Calculated properties

Calculations on orthorhombic Zn2SnO4(001) [spinel (100)] deposited on cubic Si(100) with r²SCAN+rVV10 with HSE06 band edges yield a valence offset (film less substrate) of -2.74 eV and a conduction offset (film less substrate) of -1.04 eV.